BaSrNiSbO6 (space group F-43m) was studied in PBEsol (remark: doubtful: the cell and its end members may not have kept one structure), where its mixing energy relative to Ba2NiSbO6 and Sr2NiSbO6 in the Fm-3m structure equals 6.178 meV atom⁻¹.